First-principles data

Crystal  System  Method  Remark  Result
an O vacancy with added S near the interface of amorphous HfO2 on amorphous InGaZn4O7  0.6 Å into the amorphous InGaZn4O7 from interface 1  HSE06  one site in one model  net spin magnetic moment in charge state +3 1 Bohr magnetons; length of the shortest bond formed by the S atom, with O, charge state +3 1.575 Å; IAO partial charge on S (charge state +3) 0.54 e; largest local magnetic moment by Hirshfeld analysis, on S, charge state +3 0.63 Bohr magnetons
one F atom on free-standing graphene with a six-atom hole (one ring) whose 6 rim atoms each carry one H  at the transition state for passing through  r²SCAN+rVV10  the top is no saddle, but the path's highest minimum  total magnetic moment μ_tot (spin contribution) 0.00 Bohr magnetons
V_O near the a-Al2O3/a-In3GaZn2O8 interface  0.4 Å into the amorphous Al2O3 from interface 2, at a site bonded to 2 Al + 2 Zn  HSE06  one site in one model  net spin magnetic moment in charge state +2 0.00 Bohr magnetons; d_min(Al-Zn) across the vacancy, q = +2 3.53 Å
an adatom of Cl on free-standing monolayer 1T-ZrSe2  -  HSE06  such sites, shapes and spins missed their lab check  N_↑ − N_↓ (q = +1) 0.0 Bohr magnetons; d_NN(Cl–Zr), q = +1 2.64 Å; Bader net charge on chlorine in charge state +1 -0.65 e; N_↑ − N_↓ (q = -1) 0.0 Bohr magnetons; d_NN(Cl–Zr), q = -1 2.45 Å; vertical height of Cl above the outermost atomic layer of the monolayer, charge state -1 1.74 Å
defect complex of an oxygen vacancy and an added nitrogen atom near the a-SiO2/a-InGaZnO4 heterointerface  1.6 Å into the amorphous SiO2 from interface 1  HSE06  one site in one model  net spin magnetic moment in charge state 0 1 Bohr magnetons; length of the shortest bond formed by the N atom, with Si, charge state 0 1.741 Å; IAO partial charge on N (charge state 0) -0.88 e; largest local magnetic moment by Hirshfeld analysis, on N, charge state 0 0.71 Bohr magnetons
nitrogen vacancy near the Si3N4/Si(111) interface  2.9 Å into the amorphous Si3N4 from interface 2, at a site bonded to 3 Si  HSE06  one site in one model  net spin magnetic moment in charge state 0 1 Bohr magnetons; minimum Si–Si distance across the vacancy (q = 0) 2.32 Å; largest local magnetic moment by Hirshfeld analysis, on Si, charge state 0 0.43 Bohr magnetons
an N vacancy with added S near the interface of SiO2 on Si3N4  1.1 Å into the amorphous SiO2 from interface 1  HSE06  one site in one model  net spin magnetic moment in charge state +1 0.00 Bohr magnetons; length of the shortest bond formed by the S atom, with Si, charge state +1 2.137 Å; IAO partial charge on S (charge state +1) -0.29 e
interstitial O near the a-HfO2/a-In3GaZn2O8 interface  0.4 Å into the amorphous In3GaZn2O8 from interface 1, bonded to 1 Hf + 1 O + 2 Zn at charge 0, bonded to 2 In + 2 Zn at charge -2  HSE06  one site in one model  net spin magnetic moment in charge state -2 0.00 Bohr magnetons; length of the shortest bond formed by the O atom, with Zn, charge state -2 1.984 Å; IAO partial charge on O (charge state -2) -1.09 e
N vacancy near the interface of pseudomorphic Al0.5Ga0.5N on GaN(0001)  1.0 Å into the Al0.5Ga0.5N from interface 1, the Ga face, (0001), of GaN against Al0.5Ga0.5N, at a site bonded to 1 Al + 3 Ga  HSE06  one site in one model  net spin magnetic moment in charge state +2 1 Bohr magnetons; minimum Ga–Ga distance across the vacancy (q = +2) 3.51 Å; largest local magnetic moment by Hirshfeld analysis, on Ga, charge state +2 0.15 Bohr magnetons
SiO2 on (111)-oriented Si  Si dangling bond (backed by three Si, a centre of the Pb family) near the interface, 0.9 Å into the Si from interface 2  HSE06  one site in one model  net spin magnetic moment in charge state +1 0.00 Bohr magnetons; d(Si–Si), shortest bond of the Si atom, q = +1 2.309 Å; IAO partial charge on Si (charge state +1) 0.27 e
an O dangling bond (backed by three Hf) near the interface of amorphous HfO2 on monolayer WS2  1.5 Å into the amorphous HfO2 from interface 2  HSE06+D3(BJ)  one site in one model  net spin magnetic moment in charge state -1 0.00 Bohr magnetons; length of the shortest bond formed by the O atom, with Hf, charge state -1 2.069 Å; IAO partial charge on O (charge state -1) -0.82 e
free-standing single layer of 2H-MoS2 with one S atom removed  -  HSE06  such sites, shapes and spins missed their lab check  N_↑ − N_↓ (q = +1) 1 Bohr magnetons; N_↑ − N_↓ (q = 0) 0.0 Bohr magnetons; N_↑ − N_↓ (q = -1) 1 Bohr magnetons
regular C-C bond with added F near the interface of SiO2 on the polar faces of 4H-SiC (model 4)  1.1 Å into the 4H-SiC from interface 1, the Si face, (0001), of 4H-SiC against SiO2  HSE06  one site in one model; the passivant doesn't stay bonded at the defect  net spin magnetic moment in charge state -1 0.00 Bohr magnetons; length of the shortest bond formed by the F atom, with Si, charge state -1 1.637 Å; IAO partial charge on F (charge state -1) -0.57 e
V_O near the a-Al2O3/a-InGaZnO4 interface  3.8 Å into the amorphous InGaZnO4 from interface 1, at a site bonded to 3 Ga  HSE06  one site in one model  net spin magnetic moment in charge state +2 0.00 Bohr magnetons; minimum Ga–Ga distance across the vacancy (q = +2) 3.30 Å
substitutional N on the Si site with added H near the Al2O3/Si(001) interface  3.5 Å into the Si from interface 1, the upper (001) face of Si against Al2O3  HSE06  one site in one model  net spin magnetic moment in charge state -2 0.00 Bohr magnetons
silicon monovacancy near the interface of HfO2 with the (001) face of silicon  3.1 Å into the Si from interface 1, the upper (001) face of Si against HfO2, at a site bonded to 4 Si  HSE06  one site in one model  net spin magnetic moment in charge state 0 0.00 Bohr magnetons; minimum Si–Si distance across the vacancy (q = 0) 2.68 Å
a Si dangling bond (backed by two O and one Si) with added Cl near the interface of SiO2 on Si0.75Ge0.25(110) strained to Si  1.4 Å into the amorphous SiO2 from interface 1  HSE06  one site in one model  net spin magnetic moment in charge state 0 0.00 Bohr magnetons; length of the shortest bond formed by the Cl atom, with Si, charge state 0 2.033 Å; IAO partial charge on Cl (charge state 0) -0.28 e
Si dangling bond (backed by two Si and one Ge) with added H near the interface of HfO2/SiO2 on Si0.75Ge0.25(001) strained to Si  0.5 Å into the Si0.75Ge0.25 from interface 1, the upper (001) face of Si0.75Ge0.25 against SiO2  HSE06  one site in one model  net spin magnetic moment in charge state 0 0.00 Bohr magnetons
single Se atom on a freestanding h-BN monolayer with one N vacancy  the relaxed defect's two sides differ, and one is called the upper, where it lands from above  rev-vdW-DF2 on r²SCAN+rVV10 geometries  -  total magnetic moment μ_tot (spin contribution) 1 Bohr magnetons
one Li interstitial in hydrogenated amorphous silicon carbide, a-SiC:H, at 42% H  charge +1, mean over cells' lowest sites  r2SCAN  the glass is a bond-switching model  net spin magnetization 0 Bohr magnetons
isolated Ni adatom on an unsupported 1T-ZrS2 monolayer  -  HSE06  such sites, shapes and spins missed their lab check  N_↑ − N_↓ (q = -1) 1 Bohr magnetons; d_NN(Ni–S), q = -1 2.17 Å; vertical height of Ni above the outermost atomic layer of the monolayer, charge state -1 0.30 Å; Bader net charge on nickel in charge state -1 0.15 e; N_↑ − N_↓ (q = -2) 0.0 Bohr magnetons; d_NN(Ni–S), q = -2 2.17 Å
Mo vacancy near the interface of h-BN on monolayer MoS2  3.1 Å into the monolayer MoS2 from interface 2, at a site bonded to 6 S  HSE06+D3(BJ)  one site in one model; a broken-symmetry spin state  net spin magnetic moment in charge state +2 0.00 Bohr magnetons; minimum S–S distance across the vacancy (q = +2) 2.08 Å; largest local magnetic moment by Hirshfeld analysis, on S, charge state +2 -0.32 Bohr magnetons
one NO molecule on a defect-free, unsupported hexagonal SiO2 bilayer membrane  in its physisorption well on the way out  HSE06-D3(BJ) on r²SCAN+rVV10 geometries  -  total magnetic moment μ_tot (spin contribution) 1 Bohr magnetons; calculated gap between the highest occupied and lowest unoccupied states at Γ for a sheet supercell of 84 atoms 2.84 eV
Fe substitutional at the Se site of freestanding single-layer 2H-WSe2  -  HSE06  such sites, shapes and spins missed their lab check  N_↑ − N_↓ (q = -1) 5 Bohr magnetons; d_NN(Fe–W), q = -1 2.60 Å; Bader net charge on iron in charge state -1 0.39 e
V_O–N complex near the a-Al2O3/bixbyite In2O3(001) interface  1.9 Å into the amorphous Al2O3 from interface 1  HSE06  one site in one model  net spin magnetic moment in charge state +2 1 Bohr magnetons; length of the shortest bond formed by the N atom, with O, charge state +2 1.37 Å; IAO partial charge on N (charge state +2) -0.32 e; largest local magnetic moment by Hirshfeld analysis, on N, charge state +2 0.66 Bohr magnetons
an O vacancy with added NH near the interface of amorphous HfO2 on amorphous InGa3Zn2O8  0.2 Å into the amorphous HfO2 from interface 1  HSE06  one site in one model; the passivant doesn't stay bonded at the defect  net spin magnetic moment in charge state +3 1 Bohr magnetons; largest local magnetic moment by Hirshfeld analysis, on N, charge state +3 0.65 Bohr magnetons
free-standing 2H-WS2 ML with Hf at one W site and an H atom adsorbed beside it  -  HSE06  the same atoms are lower as another defect; the spin is unsure; such sites, shapes and spins missed their lab check  N_↑ − N_↓ (q = +1) 2 Bohr magnetons
P-for-S substitution in suspended single-layer penta-PdS2  -  HSE06  such sites, shapes and spins missed their lab check  N_↑ − N_↓ (q = +1) 0.0 Bohr magnetons; d_NN(P–S), q = +1 1.98 Å; Bader net charge on phosphorus in charge state +1 0.84 e; N_↑ − N_↓ (q = 0) 1 Bohr magnetons; d_NN(P–S), q = 0 2.07 Å; Bader net charge on phosphorus in charge state 0 0.52 e
an O vacancy near the interface of SiO2 on the polar faces of GaN  5.8 Å into the amorphous SiO2 from interface 1, the Ga face, (0001), of GaN against SiO2, at a site bonded to 2 Si  HSE06  one site in one model  net spin magnetic moment in charge state +2 0.00 Bohr magnetons; minimum Si–Si distance across the vacancy (q = +2) 5.90 Å
V_O near the a-Hf0.5Zr0.5O2/a-SiO2 interface  5.6 Å into the amorphous Hf0.5Zr0.5O2 from interface 1, at a site bonded to 3 Zr  HSE06  one site in one model  net spin magnetic moment in charge state 0 0.00 Bohr magnetons; minimum Zr–Zr distance across the vacancy (q = 0) 2.91 Å
O2 on P's site in free-standing monolayer phosphorene  -  HSE06  such sites, shapes and spins missed their lab check  N_↑ − N_↓ (q = +1) 0.0 Bohr magnetons; N_↑ − N_↓ (q = 0) 1 Bohr magnetons; N_↑ − N_↓ (q = -1) 0.0 Bohr magnetons
an N vacancy near the interface of Si3N4 on the polar faces of Al0.25Ga0.75N  3.4 Å into the amorphous Si3N4 from interface 1, the metal face, (0001), of Al0.25Ga0.75N against Si3N4, at a site bonded to 3 Si  HSE06  one site in one model  net spin magnetic moment in charge state -1 0.00 Bohr magnetons; minimum Si–Si distance across the vacancy (q = -1) 2.32 Å